Calculated properties

When gaseous [GaI3]2 (name: gallium triiodide dimer) is calculated with ωB97X-D3(BJ), the Hirshfeld charge q(Ga) per atom is 0.23 e, the least positive Hirshfeld partial charge among the iodine atoms is -0.14 e and the most positive stockholder (Hirshfeld) charge of any I atom is 0.04 e.